Within PBEsol+D3(BJ), 2H-SeZn (-4.5% biaxial strain in (101̄0), no Poisson relaxation) is found to have a lowest optical phonon frequency at Γ (imaginary shown as negative) of 30.42 cm⁻¹, a mean high-frequency relative permittivity of 7.135 and a long-wavelength refractive index n∞ averaged over polarisation directions of 2.671. Experiment gives unstrained SeZn (F-43m) a refractive index of 2.61 (at 600 nm). Experiment gives unstrained SeZn (zincblende, F-43m) an electronic permittivity of 6.1.